Computed values

SbGa4As5 (Cm)
functional: GFN1-xTB (tight binding)
lowest zone-center optical phonon frequency (negative if imaginary): 29.61 1/cm

GeSi5 (No. 44), at a pressure of 6 GPa
functional: GFN1-xTB (tight binding)
lowest zone-center optical phonon frequency (negative if imaginary): 88.33 1/cm

zinc-blende AlP (No. 216), uniaxially strained by -4.5% along [110]
functional: DFT (LDA)
lowest zone-center optical phonon frequency (negative if imaginary): 449.1 1/cm

BiSbSeTe2 (R3m)
functional: PET-MAD-S 1.6+D3(BJ) (machine-learned potential)
lowest zone-center optical phonon frequency (negative if imaginary): 40.19 1/cm

SnGe6Si3 (Cm)
functional: MACE-MPA-0 (machine-learned potential)
lowest zone-center optical phonon frequency (negative if imaginary): 66.34 1/cm

HfSnSi2O8 (No. 119)
functional: DFT-PBEsol
lowest zone-center optical phonon frequency (negative if imaginary): 134.6 1/cm
direction-averaged optical dielectric constant: 3.975

CaCdGeP2 (P63mc), +2% uniaxial strain along [11-20]
functional: SevenNet-l3i5 (machine-learned potential)
lowest zone-center optical phonon frequency (negative if imaginary): 21.51 1/cm

1T-TaSe2 (No. 164), -2% biaxial strain parallel to (0001)
functional: optB88-vdW
lowest zone-center optical phonon frequency (negative if imaginary): 142.4 1/cm

Li2CdPb (No. 225), lattice fixed to that of Li2MgPb
functional: DFT-PBEsol
lowest zone-center optical phonon frequency (negative if imaginary): 72.08 1/cm

CuAlSiSe4 (No. 82)
functional: DFT (LDA)
lowest zone-center optical phonon frequency (negative if imaginary): 75.13 1/cm

CSiO4 (No. 216)
functional: DFT-r2SCAN
lowest zone-center optical phonon frequency (negative if imaginary): -222.0 1/cm

ordered Cd0.5Hg0.5Te (No. 156)
functional: PET-OMAD-S (machine-learned potential)
lowest zone-center optical phonon frequency (negative if imaginary): 19.25 1/cm

WSe2, 2D form, ε_biax = +3% in plane
functional: DFT-PBE
lowest zone-center optical phonon frequency (negative if imaginary): 163.5 1/cm

Ge3Hf3N8 (No. 174)
functional: SevenNet-0 (machine-learned potential)
lowest zone-center optical phonon frequency (negative if imaginary): 65.69 1/cm

AlBNAs (No. 160)
functional: DFT-PBEsol
lowest zone-center optical phonon frequency (negative if imaginary): 150.9 1/cm

ordered In0.5Ga0.5N (No. 160)
functional: CHGNet 0.3.0 (machine-learned potential)
lowest zone-center optical phonon frequency (negative if imaginary): 85.25 1/cm

ordered In0.5Ga0.5As0.5Sb0.5 (No. 156), strained +3% in shear between [0001] and [1-100]
functional: DFT-PBEsol
lowest zone-center optical phonon frequency (negative if imaginary): 37.47 1/cm

ordered ZnS0.5Se0.5 (No. 186)
functional: PET-MAD-S 1.6 (machine-learned potential)
lowest zone-center optical phonon frequency (negative if imaginary): 44.78 1/cm

ordered Si0.5Ge0.5 (No. 194)
functional: DFT-r2SCAN
lowest zone-center optical phonon frequency (negative if imaginary): 100.5 1/cm

rhombohedral graphite (C), +1.5% biaxial strain parallel to (0001)
functional: vdW-DF-cx
lowest zone-center optical phonon frequency (negative if imaginary): 796.5 1/cm

Ag3PO4 (P-43n)
functional: DFT-PBEsol
lowest zone-center optical phonon frequency (negative if imaginary): -48.37 1/cm

ordered HfGa0.5Al0.5 (No. 65)
functional: DFT-PBE
lowest zone-center optical phonon frequency (negative if imaginary): -91.12 1/cm

MoNbRu2 (No. 123)
functional: PET-MAD-S 1.6 (machine-learned potential)
lowest zone-center optical phonon frequency (negative if imaginary): 89.21 1/cm

chalcopyrite AgInS2 (I-42d), -1% biaxial strain in the (110) plane
functional: DFT-PBEsol
lowest zone-center optical phonon frequency (negative if imaginary): 31.05 1/cm